[GGA-PBE] La2RuAlO6 (I4/m, #87), uniaxially strained by -1.2% along [001]: cell volume per atom = 11.8 Å3/atom
[GGA-PBE] GeTaCSn (Pmm2): cell volume per atom = 20.0 Å3/atom
[GGA-PBE] AgIn (P4/mmm, #123): cell volume per atom = 21.1 Å3/atom
[GGA-PBE] ordered AlSb0.25As0.75 (P-43m, #215): cell volume per atom = 25.2 Å3/atom
[LDA] Sb2AlAs3 (I-4m2, #119): cell volume per atom = 27.4 Å3/atom
[GGA-PBEsol] Pd6Si2Ge (P-62m, #189): cell volume per atom = 14.2 Å3/atom
[GGA-PBEsol] As3SbSe3Te3 (Cm, #8): cell volume per atom = 25.8 Å3/atom
[SevenNet-0 (machine-learned potential)] InGa3As2Sb2 (Cmm2), +2% biaxial strain in the (001) plane: cell volume per atom = 28.8 Å3/atom